DFT results

[r2SCAN+D3(BJ)-ATM] (001) CrB-type YSi surface, 17.1 Å film: specific surface energy = 1.39 J/m^2
[rVV10+SOC] Bi2InSe4Cl (space group C2/m), neutral selenium vacancy (V_{Se}) (next to 2 Bi and 1 In), 24-atom cell, from the pure elements (remark: doubtful: it includes the strain energy of another functional's geometry): defect formation enthalpy ΔHf = 1.36 eV
[LAK] K2YSbSe4 (space group P2/m), phosphorus on the selenium site (P_{Se}) (next to 1 Sb and 2 Y), 1 in 16 (remark: doubtful: the cells may differ in a second way, such as a distortion that only some of them made, so their differences needn't come from the stated change): calculated largest spacing between adjacent energy levels near the Fermi level = 1.860 eV
[SOGGA] Te (space group Pm-3m), indium at a substitutional site (In_{Te}), 1 in 64: N(E) within ~0.4 eV of EF = 0.561 states/eV per atom